Relaxed structures from a DFT study of interstitial Cu at the perfect screw dislocation in InP (F-43m)

They can include metastable forms and reference structures, such as a clean host or a free molecule. Learned potentials proposed many of the starting structures, and made any amorphous part.

The defect in the dipole's cell (CuIn288P288, charge -1), relaxed in r2SCAN:
577
Lattice="22.1075 -20.4519 2.0873 21.4886 20.4519 -2.0897 0 0 16.707" pbc="T T T"
In 31.316 10.653 -0.99
P 14.394 9.738 -0.836
P 28.893 9.853 -0.775
In 14.39 7.179 -0.725
In 16.804 10.599 -0.663
P 19.256 6.36 -0.556
P 26.492 6.423 -0.592
P 21.657 9.794 -0.577
In 24.064 10.67 -0.61
P 16.803 13.155 -0.647
In 26.467 14.113 -0.631
In 21.661 7.238 -0.527
P 24.062 13.229 -0.542
In 19.21 14.019 -0.526
P 19.193 16.571 -0.368
In 21.588 17.46 -0.33
In 35.268 0.368 0.012
In 42.358 0.41 0.026
P 21.492 20.005 -0.023
In 6.027 0.503 0.115
P 26.765 -3.791 0.395
In 14.7 -3.08 0.416
In 31.244 0.647 0.432
P 5.915 3.041 0.424
In 29.179 -2.897 0.492
In 37.405 3.768 0.527
P 12.349 -4.048 0.746
In 8.323 3.853 0.681
P 31.637 -7.196 0.834
In 12.286 -6.566 0.835
P 35.009 2.884 0.76
P 8.328 6.419 0.78
In 32.524 7.302 1.027
P 10.751 9.78 0.997
In 10.746 7.216 1.12
P 32.539 9.851 1.087
P 9.836 -7.239 1.204
In 34.036 -6.336 1.195
In 13.176 10.591 1.221
P 33.995 -3.747 1.273
P 30.091 6.543 1.306
In 27.689 10.714 1.339
P 13.228 2.887 1.373
In 30.094 4.012 1.405
P 15.616 6.33 1.395
P 18.028 9.743 1.431
P 27.697 13.276 1.425
In 15.593 13.99 1.44
P 11.154 -0.615 1.524
In 18.028 7.189 1.511
In 25.279 7.28 1.496
P 25.28 9.839 1.47
In 20.434 10.621 1.508
P 4.955 -3.781 1.645
In 36.443 -3.039 1.601
In 7.35 -2.873 1.57
In 15.627 3.773 1.569
P 22.872 6.4 1.57
P 20.433 13.176 1.553
In 22.835 14.057 1.561
P 20.488 2.957 1.727
P 27.725 3.024 1.657
In 22.888 3.844 1.721
P 22.813 16.609 1.73
In 13.462 0.379 2.001
In 20.578 0.413 2.039
In 27.701 0.452 1.974
P 18.189 -0.475 2.101
P 36.362 -0.506 2.113
P 25.325 -0.417 2.055
In 38.765 0.387 2.134
In 2.379 0.456 2.088
P 7.252 -0.351 2.173
P 20.797 -17.493 2.429
In 23.196 -16.604 2.427
P 23.105 -3.84 2.381
In 18.285 -3.023 2.381
In 25.508 -2.951 2.431
P 15.885 -3.897 2.53
In 4.71 3.877 2.53
P 23.176 -14.047 2.575
In 18.332 -13.261 2.634
In 25.584 -13.175 2.648
In 20.738 -9.828 2.623
P 20.732 -7.27 2.561
In 23.139 -6.393 2.562
P 38.662 2.924 2.562
P 18.33 -10.7 2.686
P 25.59 -10.614 2.67
P 28.009 -7.172 2.709
In 15.897 -6.452 2.676
P 30.463 -3.736 2.688
In 11.041 -3.019 2.707
P 15.922 -14.12 2.758
In 27.999 -9.731 2.806
P 9.55 3.125 2.84
In 13.489 -9.852 2.916
P 13.492 -7.297 2.94
In 30.432 -6.312 2.884
In 33.783 3.802 2.942
P 33.774 6.372 3.027
In 9.495 0.591 3.093
In 31.32 10.701 3.211
P 35.292 -7.307 3.254
In 8.629 -6.323 3.337
In 31.233 0.662 3.281
P 11.982 6.341 3.259
P 14.393 9.735 3.345
In 11.987 3.772 3.387
In 28.875 7.342 3.42
P 28.893 9.894 3.42
P 8.667 -3.749 3.527
In 32.846 -2.981 3.471
P 31.331 3.201 3.472
In 14.397 7.179 3.455
In 16.812 10.569 3.508
P 16.826 13.117 3.514
In 26.46 14.104 3.544
P 19.241 6.347 3.622
P 26.48 6.448 3.588
P 21.647 9.786 3.6
In 24.055 10.665 3.57
P 24.054 13.223 3.636
In 19.221 14.014 3.647
P 37.699 -3.91 3.657
P 16.848 2.914 3.71
In 26.494 3.889 3.716
In 21.649 7.229 3.651
In 40.094 -3.03 3.823
In 3.718 -2.948 3.777
P 24.095 3.005 3.827
In 19.258 3.791 3.789
P 19.214 16.566 3.8
In 21.603 17.461 3.846
P 21.773 -0.455 4.141
P 28.989 -0.35 4.077
In 16.893 0.377 4.13
In 24.138 0.458 4.112
P 14.455 -0.491 4.25
P 40.03 -0.486 4.153
P 3.555 -0.414 4.154
In 42.41 0.412 4.186
In 5.921 0.46 4.244
P 21.529 20.008 4.152
In 35.269 0.384 4.317
In 21.891 -2.998 4.449
P 24.418 -17.452 4.497
P 19.494 -3.882 4.479
In 19.575 -16.652 4.55
In 19.52 -6.435 4.647
P 26.742 -3.782 4.569
In 14.637 -3.036 4.593
P 5.939 3.02 4.603
P 19.555 -14.093 4.706
P 26.797 -14.02 4.742
In 21.96 -13.215 4.675
P 21.957 -10.656 4.714
In 24.366 -9.78 4.746
P 17.117 -7.307 4.749
P 24.362 -7.222 4.671
In 29.145 -2.873 4.655
P 32.939 -0.596 4.734
In 37.43 3.768 4.711
In 17.121 -9.863 4.79
In 26.772 -6.34 4.765
In 14.707 -13.277 4.884
In 29.206 -13.169 4.922
P 29.209 -10.614 4.909
P 12.197 -3.775 4.899
P 35.031 2.893 4.937
In 8.321 3.963 4.903
P 14.714 -10.722 4.961
P 31.643 -7.252 5.008
In 12.234 -6.368 5.009
P 8.311 6.494 4.971
In 31.633 -9.808 5.134
In 32.537 7.221 5.162
P 10.752 9.778 5.179
P 32.543 9.79 5.244
In 10.751 7.22 5.296
P 9.83 -7.188 5.397
In 34.093 -6.557 5.355
P 34.161 -4.038 5.407
In 13.183 10.556 5.426
P 30.095 6.493 5.476
In 27.669 10.722 5.528
P 13.21 2.823 5.588
In 30.08 3.942 5.578
P 15.606 6.307 5.58
P 18.021 9.737 5.62
P 27.673 13.274 5.614
In 15.62 13.92 5.604
In 7.37 -2.917 5.726
In 18.019 7.179 5.694
In 25.268 7.274 5.685
P 25.268 9.834 5.654
In 20.429 10.619 5.688
P 20.432 13.176 5.736
In 22.836 14.063 5.743
P 4.958 -3.795 5.82
In 36.517 -3.076 5.769
P 27.689 3.051 5.815
In 15.611 3.743 5.763
P 22.863 6.4 5.751
P 20.488 2.957 5.904
In 22.887 3.846 5.904
P 22.819 16.619 5.914
In 9.466 0.554 6.045
In 27.706 0.502 6.078
P 18.186 -0.488 6.204
P 25.33 -0.405 6.215
In 20.569 0.409 6.192
P 36.535 -0.562 6.272
P 7.126 -0.41 6.303
In 38.872 0.369 6.297
In 2.414 0.459 6.293
In 13.354 0.342 6.437
In 18.267 -3.032 6.543
P 20.803 -17.496 6.611
In 23.199 -16.611 6.605
P 23.104 -3.837 6.568
In 25.505 -2.939 6.613
P 20.73 -7.269 6.746
In 23.137 -6.392 6.744
P 15.871 -3.916 6.664
P 38.672 2.899 6.743
In 4.71 3.878 6.684
P 23.179 -14.055 6.755
In 18.332 -13.259 6.815
In 25.585 -13.18 6.828
P 25.58 -10.625 6.846
In 20.738 -9.826 6.805
In 15.891 -6.471 6.837
P 30.417 -3.817 6.814
P 15.925 -14.122 6.946
P 18.33 -10.698 6.873
P 27.988 -7.212 6.877
In 27.994 -9.768 6.976
P 13.477 -7.309 7.039
In 30.409 -6.371 7.042
P 32.902 -0.619 6.998
P 9.54 2.988 6.971
In 13.478 -9.868 7.056
In 11.044 -3.128 7.141
In 33.737 3.741 7.13
P 33.759 6.323 7.198
In 32.859 -3.155 7.387
P 11.967 6.338 7.436
In 31.317 10.649 7.372
P 35.309 -7.356 7.479
In 8.602 -6.338 7.538
In 11.938 3.774 7.542
P 14.396 9.716 7.544
P 11.151 -0.611 7.619
P 31.294 3.044 7.595
In 14.391 7.162 7.641
In 28.873 7.326 7.577
P 28.885 9.874 7.589
P 8.614 -3.781 7.747
In 16.809 10.571 7.703
P 16.814 13.12 7.727
In 26.458 14.116 7.734
P 37.766 -4.001 7.794
P 19.25 6.364 7.806
P 26.481 6.43 7.767
In 21.656 7.24 7.835
P 21.648 9.797 7.783
In 24.056 10.675 7.753
P 24.053 13.233 7.821
In 19.213 14.009 7.832
P 16.881 2.926 7.897
In 26.498 3.869 7.919
In 40.123 -3.043 7.998
In 3.727 -2.935 7.954
P 24.094 2.997 8.01
In 19.279 3.813 7.97
P 19.204 16.56 7.997
In 21.594 17.458 8.031
P 28.782 -0.472 8.185
P 40.107 -0.502 8.317
P 21.753 -0.446 8.325
In 35.102 0.229 8.344
In 17.099 0.398 8.307
In 24.145 0.448 8.289
P 21.516 20.004 8.34
P 14.768 -0.539 8.403
P 3.639 -0.397 8.35
In 42.451 0.417 8.355
In 31.075 0.591 8.37
In 6.034 0.502 8.469
In 21.875 -2.992 8.626
P 24.417 -17.448 8.682
In 19.577 -16.657 8.736
P 19.473 -3.876 8.655
P 26.73 -3.82 8.738
P 24.353 -7.239 8.848
In 19.505 -6.433 8.826
In 14.701 -3.08 8.773
In 29.145 -2.951 8.812
P 5.917 3.04 8.78
P 19.554 -14.1 8.883
P 26.8 -14.019 8.923
In 21.957 -13.222 8.851
P 21.954 -10.666 8.891
In 24.362 -9.793 8.926
P 17.097 -7.304 8.93
In 26.763 -6.368 8.937
In 37.371 3.693 8.878
In 17.101 -9.866 8.971
In 8.325 3.853 9.036
In 14.686 -13.283 9.065
In 29.203 -13.15 9.134
P 14.685 -10.712 9.137
P 29.209 -10.599 9.099
P 12.349 -4.049 9.104
P 34.972 2.769 9.108
P 8.328 6.419 9.137
P 31.639 -7.242 9.179
In 12.286 -6.568 9.194
In 31.637 -9.799 9.315
In 32.548 7.218 9.33
P 10.749 9.78 9.359
P 32.546 9.785 9.42
In 34.065 -6.456 9.508
P 34.096 -3.916 9.522
In 10.746 7.217 9.478
P 9.837 -7.242 9.563
P 30.102 6.504 9.635
In 13.172 10.595 9.593
P 13.228 2.888 9.732
In 30.112 3.967 9.705
In 27.686 10.711 9.709
In 36.548 -3.153 9.846
P 15.614 6.333 9.766
P 18.022 9.747 9.811
P 25.277 9.837 9.83
P 27.695 13.273 9.786
In 15.594 13.973 9.806
In 7.343 -2.869 9.932
P 11.151 -0.613 9.881
In 15.626 3.776 9.932
P 22.873 6.398 9.93
In 18.026 7.192 9.878
In 25.279 7.278 9.861
In 20.428 10.625 9.872
P 20.422 13.179 9.924
In 22.824 14.06 9.926
P 4.948 -3.778 10.01
P 27.736 2.995 9.984
P 20.493 2.956 10.089
In 22.893 3.841 10.089
P 22.798 16.613 10.103
P 36.554 -0.679 10.245
In 27.714 0.421 10.313
P 25.328 -0.428 10.411
In 38.843 0.328 10.406
In 13.46 0.381 10.359
In 20.588 0.411 10.416
In 2.396 0.456 10.449
P 18.196 -0.477 10.465
P 7.245 -0.349 10.536
P 23.1 -3.849 10.737
In 18.283 -3.027 10.741
P 20.8 -17.495 10.8
In 23.197 -16.601 10.791
In 25.505 -2.963 10.786
P 23.176 -14.046 10.937
P 20.724 -7.282 10.917
In 23.131 -6.402 10.917
P 15.884 -3.905 10.887
P 38.614 2.859 10.929
In 4.716 3.883 10.886
In 18.308 -13.289 10.988
In 25.583 -13.175 11.006
P 18.318 -10.723 11.042
P 25.589 -10.615 11.026
In 20.726 -9.841 10.978
In 15.893 -6.461 11.033
P 30.476 -3.748 10.985
P 15.902 -14.178 11.111
P 28.011 -7.177 11.055
In 11.039 -3.019 11.062
In 27.998 -9.734 11.158
In 30.437 -6.314 11.213
In 31.209 0.589 11.195
P 9.552 3.128 11.196
In 13.484 -9.874 11.271
P 13.489 -7.315 11.295
In 33.736 3.74 11.282
P 33.503 -0.489 11.358
P 33.764 6.322 11.368
In 9.49 0.593 11.45
In 31.326 10.671 11.54
P 35.285 -7.306 11.633
In 32.904 -2.947 11.567
P 11.982 6.35 11.618
In 8.626 -6.325 11.692
In 11.987 3.779 11.744
P 14.384 9.762 11.724
P 31.308 3.088 11.764
In 14.392 7.201 11.821
In 28.905 7.289 11.772
P 28.905 9.851 11.769
P 8.666 -3.751 11.883
P 26.498 6.424 11.938
In 16.803 10.595 11.884
In 24.055 10.664 11.928
P 16.8 13.147 11.913
In 26.458 14.103 11.901
P 37.691 -3.94 12.016
P 19.243 6.347 11.982
In 21.65 7.229 12.008
P 21.648 9.786 11.958
P 24.054 13.222 11.992
In 19.203 14.024 12.017
In 3.706 -2.946 12.143
P 16.85 2.912 12.068
In 19.26 3.791 12.148
In 26.529 3.863 12.06
In 40.076 -3.046 12.178
P 24.122 2.994 12.185
P 19.175 16.576 12.182
In 21.571 17.464 12.215
Cu 35.692 -0.5 12.278
P 29.084 -0.358 12.395
P 21.813 -0.454 12.51
P 40.037 -0.5 12.495
P 3.545 -0.413 12.53
In 16.891 0.375 12.488
In 24.194 0.446 12.495
In 42.408 0.402 12.542
P 21.484 20.009 12.538
P 14.453 -0.493 12.605
In 5.913 0.463 12.61
P 19.5 -3.887 12.836
In 21.9 -3 12.808
P 24.425 -17.45 12.855
In 19.526 -16.675 12.916
P 26.769 -3.783 12.912
In 14.635 -3.039 12.947
In 21.942 -13.225 13.031
P 24.366 -7.223 13.023
In 19.518 -6.442 13.003
In 29.184 -2.875 12.968
P 5.944 3.025 12.958
P 19.534 -14.113 13.063
P 26.804 -14.014 13.098
P 21.95 -10.664 13.068
In 17.111 -9.88 13.145
In 24.361 -9.783 13.101
P 17.115 -7.32 13.105
In 26.779 -6.339 13.111
In 37.326 3.639 13.096
In 14.694 -13.317 13.236
In 29.211 -13.155 13.277
P 14.708 -10.755 13.315
P 29.215 -10.599 13.263
P 12.195 -3.782 13.25
In 8.326 3.974 13.257
P 8.318 6.507 13.325
P 31.639 -7.214 13.357
In 12.232 -6.376 13.359
In 31.636 -9.775 13.487
P 34.801 2.986 13.463
In 32.536 7.217 13.497
P 10.752 9.812 13.533
In 33.823 0.599 13.632
In 10.755 7.248 13.649
P 32.539 9.787 13.586
P 9.832 -7.212 13.739
In 34.068 -6.435 13.689
P 34.089 -3.893 13.691
P 30.124 6.405 13.826
In 13.166 10.646 13.782
P 13.209 2.825 13.94
In 30.131 3.829 13.943
P 15.608 6.311 13.932
In 27.681 10.704 13.87
In 18.019 7.185 14.049
In 25.281 7.262 14.03
P 18.024 9.743 13.977
P 25.277 9.822 14.001
In 20.431 10.623 14.043
P 27.68 13.259 13.96
In 15.574 14.027 13.977
In 36.471 -2.993 14.075
In 7.367 -2.917 14.079
In 15.61 3.746 14.115
P 22.873 6.395 14.1
P 20.432 13.18 14.091
In 22.835 14.064 14.096
P 4.957 -3.796 14.176
P 27.717 3.027 14.175
P 20.499 2.953 14.255
In 22.902 3.841 14.251
P 22.815 16.619 14.266
P 36.442 -0.437 14.422
In 9.463 0.557 14.4
In 20.578 0.406 14.543
In 27.861 0.487 14.466
P 18.194 -0.49 14.554
P 25.445 -0.4 14.588
In 38.824 0.36 14.605
P 7.126 -0.41 14.661
In 2.379 0.457 14.663
In 13.35 0.342 14.788
P 23.129 -3.835 14.921
In 18.27 -3.034 14.895
P 20.795 -17.503 14.96
In 23.191 -16.61 14.954
P 15.873 -3.918 15.016
In 25.537 -2.94 14.963
In 4.709 3.881 15.035
P 23.179 -14.053 15.106
P 20.733 -7.278 15.1
In 23.143 -6.392 15.096
P 38.66 2.891 15.107
In 18.285 -13.302 15.168
In 25.586 -13.171 15.18
P 18.315 -10.729 15.226
P 25.589 -10.613 15.199
In 20.724 -9.841 15.158
P 28.006 -7.184 15.23
In 15.89 -6.473 15.188
P 30.435 -3.746 15.178
P 15.875 -14.209 15.303
In 28.003 -9.745 15.329
P 9.541 2.993 15.324
In 13.476 -9.873 15.402
P 13.477 -7.313 15.388
In 30.423 -6.312 15.395
In 11.044 -3.129 15.491
In 33.677 3.944 15.604
P 33.737 6.476 15.605
In 32.866 -3.011 15.719
P 35.26 -7.241 15.844
P 33.048 -0.459 15.788
P 11.969 6.347 15.784
In 8.606 -6.348 15.879
In 11.94 3.78 15.892
In 28.894 7.299 15.91
P 11.149 -0.612 15.97
P 8.617 -3.79 16.092
P 31.308 3.04 16.065
P 37.649 -3.868 16.197
P 16.883 2.924 16.242
In 3.723 -2.934 16.306
In 19.281 3.81 16.313
In 26.514 3.864 16.271
In 40.058 -3.024 16.371
P 24.107 2.996 16.359
P 28.957 -0.388 16.646
In 24.174 0.445 16.623
P 14.766 -0.54 16.75
P 39.973 -0.482 16.714
P 3.631 -0.397 16.704
P 21.775 -0.442 16.668
In 17.096 0.397 16.65
P 24.415 -17.446 17.029
P 19.484 -3.871 17.005
In 21.887 -2.988 16.973
In 19.562 -16.653 17.075
P 19.549 -14.097 17.231
In 21.955 -13.218 17.198
P 21.958 -10.66 17.243
P 24.369 -7.225 17.202
In 19.513 -6.427 17.176
P 26.805 -14.013 17.274
In 17.108 -9.855 17.319
In 24.368 -9.782 17.277
P 17.104 -7.294 17.281
In 26.78 -6.345 17.291
In 14.694 -13.258 17.414
In 29.207 -13.136 17.486
P 14.692 -10.69 17.487
P 29.217 -10.581 17.453
In 31.643 -9.764 17.67
